Simulation summary

According to r2SCAN meta-GGA, AgPdSr2(110) surface in P4/mmm, #123 (5.3 Å slab) has a surface energy of 0.5 J/m². According to r2SCAN meta-GGA, the (110) surface of CoAgCu4 in P4mm (5.5 Å film) has a mean distance to the nearest neighbour of 2.479 Å, a distance between the film's outermost nuclei of 4.186 Å and a shortest distance between two atoms of 2.395 Å. At the MACE-MPA-0 (machine-learned potential) level, Co6NbTa6 in R-3m, #166 shows a shear modulus (Hill average) of 81.79 GPa, a Young's modulus (Hill average) of 219.4 GPa, an elastic constant C11 of 360.2 GPa, an elastic constant C12 of 160.0 GPa, an elastic constant C13 of 167.0 GPa and an elastic constant C33 of 368.2 GPa. According to SevenNet-l3i5 (machine-learned potential), ordered HfTa0.5Nb0.5Ge(001) surface in Immm, #71 (22.0 Å slab) has a surface energy of 1.3 J/m².